## In4S2Se3Te in Pm
r²SCAN+D3(BJ) results
formation energy: -0.64 eV/atom

## RuRhCo2Al4 in I4/mmm, -0.75% biaxial strain in the (001) plane
HSE results
theoretical energy band gap: 0.00 eV

## K2PbMnV2O8 in P-3m1
PET-OMat-S (machine-learned potential) results
remark: without LO-TO splitting
highest-frequency Γ mode without LO–TO splitting: 906 cm^-1

## triiron nitride in P-6m2
GGA-PBEsol results
formation energy: -0.10 eV/atom